{"formula": "4-atom zinc cluster on the bare (001) face of β-Mo₂N", "case": "lowest flat-lying form", "xc": "DFT (PBEsol)", "minimum Zn-Zn interatomic distance in the cluster [Å]": 2.83, "shortest distance to a surface N atom [Å]": 2.09, "cluster charge by Bader (QTAIM) partitioning [e]": -0.26, "cluster net spin magnetic moment from Hirshfeld analysis [Bohr magnetons]": 0.0, "cluster–support adhesion energy, E_adh (gas-phase cluster fixed in the adsorbed geometry as reference, positive for binding) [eV]": 6.74}